Formula; Symmetry; Case; Method; Remark; Result; experiment
Cu2ZrPd; P4/mmm; -; PBEsol; -; N(E) within ~0.4 eV of E_F 0.783 states/eV per atom; -
trimanganese silicide(110) slab; Fm-3m; 5.9 Å thick film; PBEsol; doubtful; surface energy σ 2.71 J m⁻²; -
GeSiCSn; P3m1; neutral Sn-on-Si antisite defect (SnSi), 36-atom host supercell; AM05; -; N(E) within ~0.4 eV of E_F 0.105 states/eV per atom; -
Hf2CO; R-3m; -; PBE; -; N(E) within ~0.4 eV of E_F 0.272 states/eV per atom; -
Mo3GeSi5; Fmm2; neutral Mo vacancy defect (VMo) (next to 1 Ge and 9 Si), relative to the pure elements, supercell of 27 atoms; LDA; doubtful: it includes the strain energy of another functional's geometry; E_f 3.93 eV; -
ordered Mg0.75Zn0.25O(11-20) slab; P3m1; 8.0 Å thick film; TPSS; -; ionization potential 5.23 eV; -
ordered Mg0.5Zn0.5O(010) slab; Pmc2_1; 11.2 Å thick film; MACE-MPA-0 (machine-learned potential); -; surface energy σ 1.22 J m⁻²; -
CoGa3(100) slab; P4_2/mnm; 12.5 Å thick film; PBE; -; N(E) within ~0.2 eV of E_F 0.539 states/eV per atom; -
PtPdSi2; Pmc2_1; -; PBE; -; "lattice constant a 3.558 Å; b 6.080 Å; c 5.629 Å; mass per unit volume 9.756 g/cm3; mean nearest-neighbor separation 2.446 Å; minimum distance between any two atoms 2.427 Å"; -
half-Heusler TiPtGe(110) slab; F-43m; 8.4 Å thick film; PBEsol; -; ionization potential 4.29 eV; -
MoP; P-6m2; -; PBE; -; "lattice constant a 3.239 Å; c 3.194 Å; mass per unit volume 7.262 g/cm3; mean nearest-neighbor separation 2.459 Å; minimum distance between any two atoms 2.459 Å"; a = 3.23, c = 3.2 Å (WC type), density 7.34 g/cm³
1T-titanium diselenide; -; sheet, layer count 2; LDA; -; work function 5.62 eV; -